First-principles data

Compound & Space group & Functional & Density of states within about 0.4 eV of the Fermi level [states/eV per atom] & Energy of mixing from NiCu4 and NiAg4 in the I4/m structure [meV/atom] \\
\hline
NiCu$_{2}$Ag$_{2}$ & Cm, #8 & WC & 0.564 & 84.29 \\